Li3Ag in Cmmm, no. 65 by rev-vdW-DF2 → mean density of states in a window of roughly ±0.2 eV centred on E_F 0.401 states/eV per atom, mean Fermi speed 7.272 10⁵ m/s
La2Ge2Se in R-3m, no. 166, at 4 GPa by HSE06 → atomic volume 24.5 Å3/atom